With DFT (r2SCAN), we obtain for ZrNbMn₂ [I4₁/amd] (no spin) (remark: doubtful: it includes the strain energy of another functional's geometry) a total energy relative to the ferromagnetically initialized calculation of 9.86 meV per Mn atom. With BEEF-vdW, we obtain for Sc₃Hf₃MnTeSe [P-6] (spins alternating (10-10) planes) (remark: doubtful: it includes the strain energy of another functional's geometry) a total energy relative to the ferromagnetically initialized calculation of -38.79 meV per Mn atom. With HISS, we obtain for Mn3Al2B2 [Cmmm] (no spin) (remark: doubtful: it includes the strain energy of another functional's geometry) a total energy relative to the ferromagnetically initialized calculation of 740.4 meV per Mn atom.